Simulation summary

crystal, space group, case, theory, result, experiment
LiI, #225, "(110) surface, 8.5 Å slab", HSE06@PBE, ionization potential 6.63 eV, LiI (Fm-3m): ionisation energy 7.3 eV (photoemission threshold)
PdBi, #194, "(11-20) surface, 8.5 Å slab", rVV10, workfunction 4.55 eV, -